Calculated properties

Formula	Case	Theory	Remark	Result
W(110) slab with a single Zn-for-W substitution at 4.4 Å depth	-	r2SCAN+rVV10 on rescaled rev-vdW-DF2 geometries	the same calculation in rev-vdW-DF2 missed its lab check on pure metals	reaction energy ΔE for host + Zn(s) → Zn-substituted host + W(s) 1.19 eV
Pt in place of one Mo atom 2.3 Å below the stepped Mo(321) surface	-	r2SCAN+rVV10 on rescaled rev-vdW-DF2 geometries	the same calculation in rev-vdW-DF2 missed its lab check on pure metals	reaction energy ΔE for host + Pt(s) → Pt-substituted host + Mo(s) 0.73 eV; impurity segregation energy, E(this site) − E(same site type 4.0 Å deep) 0.43 eV
Ti in place of one Ir atom 3.8 Å below the Ir(100) surface	-	RPBE on rescaled rev-vdW-DF2 geometries	the same calculation in rev-vdW-DF2 missed its lab check on pure metals; the real surface reconstructs, unlike this one	reaction energy ΔE for host + Ti(s) → Ti-substituted host + Ir(s) -2.32 eV
Al in place of one Mo atom 0.6 Å below the Si-terminated Mo3Si(110) surface	-	RPBE on rescaled rev-vdW-DF2 geometries	the same calculation in rev-vdW-DF2 missed its lab check on pure metals	reaction energy ΔE for host + Al(s) → Al-substituted host + Mo(s) 0.27 eV; impurity segregation energy, E(this site) − E(same site type 4.1 Å deep) -0.44 eV
Rh_Al defect 4.2 Å beneath the Al/Ni-terminated (110) surface of NiAl	-	BEEF-vdW on rescaled rev-vdW-DF2 geometries	the same calculation in rev-vdW-DF2 missed its lab check on pure metals	reaction energy ΔE for host + Rh(s) → Rh-substituted host + Al(s) 1.10 eV
substitutional O at a top-layer Al site of the Al-terminated Al3Ti(110) surface	structural relaxation displaces oxygen from the site	rev-vdW-DF2	this method missed its lab check on pure metals	E_f(O_Al) referenced to H2O(g) − H2(g) and solid Al -0.50 eV; impurity segregation energy, E(this site) − E(same site type 5.4 Å deep) -1.86 eV
tungsten incorporated at one Si lattice site 4.1 Å beneath the NbSi2(10-12) surface (Si-terminated)	-	rev-vdW-DF2	this method missed its lab check on pure metals	reaction energy ΔE for host + W(s) → W-substituted host + Si(s) 2.41 eV
Sb in place of one Si atom 0.5 Å below the Si-terminated tetragonal MoSi2(112) surface	-	RPBE on rescaled rev-vdW-DF2 geometries	the same calculation in rev-vdW-DF2 missed its lab check on pure metals	energy change on replacing one silicon atom with antimony drawn from gaseous SbH3 less 3/2 H2, the removed atom going to solid silicon -1.02 eV; impurity segregation energy, E(this site) − E(same site type 4.4 Å deep) -1.85 eV
single substitutional F impurity in the surface plane of Rh(111)	structural relaxation displaces fluorine from the site	RPBE on rescaled rev-vdW-DF2 geometries	the same calculation in rev-vdW-DF2 missed its lab check on pure metals	incorporation energy of F in place of Rh (F supplied by gaseous HF minus ½ H2, displaced atom going to crystalline Rh) 1.25 eV; impurity segregation energy, E(this site) − E(same site type 4.3 Å deep) -2.78 eV
arsenic replacing one silicon atom in the topmost atomic plane of the nickel/silicon-terminated (010) surface of NiSi	b < a < c setting	BEEF-vdW on rescaled rev-vdW-DF2 geometries	the same calculation in rev-vdW-DF2 missed its lab check on pure metals	energy change on replacing one silicon atom with arsenic drawn from gaseous AsH3 less 3/2 H2, the removed atom going to solid silicon -1.21 eV; impurity segregation energy, E(this site) − E(same site type 5.0 Å deep) -1.23 eV
P_Al in CuAl2(001) (θ phase, Al termination, depth 2.3 Å)	-	rev-vdW-DF2	this method missed its lab check on pure metals	energy change on replacing one aluminum atom with phosphorus drawn from gaseous PH3 less 3/2 H2, the removed atom going to solid aluminum 0.29 eV; impurity segregation energy, E(this site) − E(same site type 4.7 Å deep) 0.01 eV
Ga_Sc defect 4.9 Å beneath the Al/Sc-terminated (111) surface of Al3Sc	-	r2SCAN+rVV10 on rescaled rev-vdW-DF2 geometries	the same calculation in rev-vdW-DF2 missed its lab check on pure metals	energy change on replacing one scandium atom with gallium drawn from gaseous GaH3 less 3/2 H2, the removed atom going to solid scandium 1.52 eV